First-principles data

r2SCAN+rVV10 gives Pt substituting for Ir (9-fold site) in Ir5Sn7 in I4mm (1 in 15) a density of states within about 0.4 eV of the Fermi level of 0.313 states/eV per atom.

PBEsol gives the AgKF5 (1 0 0) surface in No. 12 (slab thickness = 4.2 Å) a density of states within about 0.2 eV of the Fermi level of 0.072 states/eV per atom.

r2SCAN gives a neutral vacant P site (site 7 of 8) in GaInP2 in No. 160 (simulation box of 48 atoms) (remark: doubtful: the moment doesn't fit the electron count, so bands are partly filled on this k-mesh) a net spin moment of the cell of 0.625 μB and a largest spin moment on one atom of 0.059 μB.

r2SCAN+D3(BJ) predicts that a 2D sheet of MoWS3Se in No. 26 (1-layer-thick film) (remark: doubtful) has an ionization potential of 6.09 eV.

r2SCAN predicts that the InZnZr2 (1 1 0) surface in No. 47 (slab thickness = 5.0 Å) has a surface energy of 1.51 J/m².

HSE06 predicts that NaAcFeH6 in P3m1 has a calculated widest gap near the Fermi level of 2.940 eV and a calculated gap between filled and empty levels of 2.940 eV.

DD-r2SCANH predicts that a neutral vacant Al site (site 1 of 2) in Al2FeLaO6 in No. 146 (simulation box of 40 atoms) (remark: not the ground state) has a calculated widest gap near the Fermi level of 1.085 eV, a calculated gap between filled and empty levels of 0.000 eV, a net spin moment of the cell of 17 μB and a largest spin moment on one atom of 3.971 μB.

PBEsol predicts that AgInZrTe3 in P21/m has a lowest optical phonon at the zone centre (negative if imaginary) of 32.36 cm⁻¹.

HSE06 gives IrRu4Sc6 in No. 44 a volume of 17.6 Å³ per atom.

PET-OMAD-S (machine-learned potential) gives Mo7V5 in No. 12 a formation energy of -0.11 eV per atom.

LDA predicts that a substitutional Sn impurity at the In site in InCd2LiTe4 in No. 121 (1-in-4 replacement) (remark: doubtful) has a net spin moment of the cell of 0.002 μB and a largest spin moment on one atom of 0.000 μB.

HSE03 predicts that a 2D sheet of GaInSe3 in No. 12 (2 layers thick) has a calculated band gap of 1.56 eV.

HSE12s gives a neutral vacant Ga site in a sheet of GaSF (simulation box of 48 atoms) (remark: doubtful) an ionization potential of 7.76 eV.

PBEsol+DMFT gives the CoGdSi3 (1 0 0) surface in No. 107 (slab thickness = 4.0 Å) a largest lasting moment of a d shell in the paramagnet of 0.316 μB, a largest instantaneous moment of a d shell of 1.403 μB and a mass enhancement of the quasiparticles of 1.313.

r2SCAN gives a neutral vacant Ni site in NiRh3 in No. 139 (simulation box of 32 atoms) a density of states within about 0.4 eV of the Fermi level of 1.217 states/eV per atom, a spin polarisation near the Fermi level of -15.86 %, a net spin moment of the cell of 12.99 μB and a largest spin moment on one atom of 1.005 μB.

PBEsol gives a film with its surfaces parallel to the (100) planes of MoW (about 8 Å thick, with niobium in place of the outermost molybdenum) a density of states within about 0.2 eV of the Fermi level of 0.880 states/eV per atom.